Calculated properties

hydrolytic cleavage of the silicon–oxygen bond of the SiO₂ model compound Si(OH)₂F-OSiH₃ by H2O in an aqueous medium, 2 further explicit waters, in pure water, associative path by LC-ωPBE-D3(BJ)/SMD//B3LYP-D4 (remark: this method missed its lab check) → free energy of the product complex with respect to the isolated reactants at 25 °C 27.8 kJ mol⁻¹
gaseous IrCp(CO)(PH3), name: carbonyl(cyclopentadienyl)(phosphine)iridium by binary-encounter-Bethe (BEB) theory on G0W0 levels//ωB97X-D3(BJ) (remark: not checked against measurements) → total electron-impact ionization cross section Q_ion(50 eV) 27.0 Å², total electron-impact ionization cross section Q_ion(70 eV) 28.1 Å², total electron-impact ionization cross section Q_ion(100 eV) 27.1 Å², total electron-impact ionization cross section Q_ion(200 eV) 21.3 Å², total electron-impact ionization cross section Q_ion(500 eV) 12.4 Å², total electron-impact ionization cross section Q_ion(1000 eV) 7.53 Å²
AlGaSb₂ in P4̄m2, Mo_Ga, an ordered alloy by DD-RSH-CAM (remark: spin-orbit coupling matters here, and is left out; less sure for a partly filled d or f shell) → (0/+) CTL above the VBM 0.44 eV, (0/+) CTL below the CBM 0.72 eV, (-/0) CTL above the VBM 0.84 eV, (-/0) CTL below the CBM 0.32 eV
reaction Ru(Me-amd)2(CO)2* → Ru(CH3NC(CH3)NCH2)(Me-amd)(CO)2* + H* on Al-terminated RuAl(100) precovered with 4.3 C2H5 per nm², 1.61 nm² cell, Me-amd: N,N'-dimethylacetamidinate by harmonic transition-state theory on RPBE//rev-vdW-DF2 (remark: may be too fast, as any rise to the separated fragments isn't counted) → log10 of the reactive sticking probability at 300 °C, assuming no blocking by the layer -49.2